Computed values

an O vacancy near the interface of amorphous Al$_{2}$O$_{3}$ on one-layer WSe$_{2}$ (5.5 Å into the amorphous Al2O3 from interface 2, at a site bonded to 3 Al) was studied in HISS (remark: one site in one model; shallow levels aren't counted; includes a wider rearrangement of the stack; a lower structure may be missing), where its energetically favored charge state with E$_{F}$ at the top of the valence band of monolayer WSe$_{2}$ equals 2 e and its stable charge state with the Fermi level at the conduction band minimum of monolayer WSe$_{2}$ equals 0.00 e.